First-principles data

HISS gives In substituting for As near the interface between HfO2 and In-terminated InAs(001) (1.1 Å into the InAs from interface 2, the lower cation-terminated (001) face of InAs against HfO2, at a site bonded to 4 In) (remark: one site in one model; includes a wider rearrangement of the stack; not converged with the cell's size; the same calculation in HSE06 missed its lab check) a transition level above valence band of InAs (+4/+2) of 0.53 eV and a transition level above valence band of InAs (+2/0) of 0.42 eV.